| Compound | Symmetry | Case | Theory | Result |
|---|---|---|---|---|
| Cd$_{4}$HgSe$_{2}$Te$_{3}$ | R3m | - | DFT (r2SCAN) | volume 32.7 Å³ per atom |
| potassium europium palladium oxide KEuPdO$_{3}$ | C2/m | Hf$_{\mathrm{Eu}}$, on 1 of 6 sublattice sites | PET-OMat-S+D3(BJ) (machine-learned potential) | substitution energy -2.18 eV |
| Cr-Ru compound CrRu$_{2}$ | C2/m | (100) facet, slab thickness = 4.6 Å | DFT (PBEsol) | surface energy 3.15 J/m² |
| GaAl5As4Sb2 | P3m1 | neutral As vacancy (site 3 of 4), 48-atom cell, from the pure elements | r2SCAN+rVV10 | defect formation energy 4.39 eV |